Calculated properties

PBEsol run on Ti2SrBaO6 [Fm-3m] (remark: doubtful: the cell and its end members may not have kept one structure) finished: formation energy referenced to the I4/mcm phases of SrTiO3 and BaTiO3 = 6.226 meV atom⁻¹